Computed values

At the r2SCAN+rVV10 level, C₄H₁₂N₁₈O₄Zn in P2₁/c, no. 14 shows a CBM effective mass of 9.80 mₑ. According to r2SCAN+rVV10, H₁₄SiC₄N₂F₆ in P-1, no. 2 has an E_hull of 48 meV atom⁻¹, an E_coh of 4.22 eV/atom and a ρ of 1.81 g/cc. According to r²SCAN, Ca₂Pd₄Sn₃ in Cmce, no. 64 has an intensity reflection coefficient at 450 nm of 43 %, an intensity reflection coefficient at 550 nm of 58 %, an intensity reflection coefficient at 633 nm of 66 % and an intensity reflection coefficient at 650 nm of 67 %. At the r²SCAN level, LuCrOS₂ in C2/m, no. 12 shows a magnitude of e²qQ/h at the O site of 2.19 MHz and a max. NQR freq. (O) of 0.655 MHz. According to r²SCAN, ZrTi₂V in P4/mmm, no. 123 has a number of 4d electrons per zirconium atom in filled states of 3.3, a centre of gravity of the occupied Zr 4d states with respect to the Fermi energy of -1.36 eV, a number of 3d electrons per titanium atom in filled states of 2.9, a centre of gravity of the occupied Ti 3d states with respect to the Fermi energy of -1.35 eV, a number of 3d electrons per vanadium atom in filled states of 3.9 and a centre of gravity of the occupied V 3d states with respect to the Fermi energy of -1.72 eV. According to r2SCAN shifted to the HSE06 gap, Li₂BaU₂S₇ in I4/mmm, no. 139 has a long-wavelength limit of the optical refractive index n_∞ of 2.66, a high-frequency dielectric constant of 7.05, a real refractive index (589 nm) of 3.32, an optical anisotropy Δn in the long-wavelength limit of 0.057, a birefringence at 589 nm of 0.225 and a direct absorption edge (α = 1 μm⁻¹) of 2.15 eV. At the r²SCAN level, Ag4AuZn3 in Pmm2 shows a ⟨V_Bader⟩(Ag) of 17.3 Å3, a ⟨V_Bader⟩(Au) of 19.7 Å3 and a ⟨V_Bader⟩(Zn) of 13.5 Å3. According to r²SCAN, Ta4Mo3Ir in Pmmm has a calculated band gap with SOC of 0.00 eV.